Computed values

Si, complex formed by a Zn substitutional and O at an interstitial site, charge -1, spin 1/2, about Cs symmetry, nucleus: Si with 4 Si at 2.35 to 2.36 Å, 7.27 Å from the atom with the most spin | PBEsol on HSE06 geometries (remark: the isotropic part lacks core polarization) | ²⁹Si a_iso -29.7 MHz | A_dip(²⁹Si) (A∥ = A_iso + 2A_dip) -3.10 MHz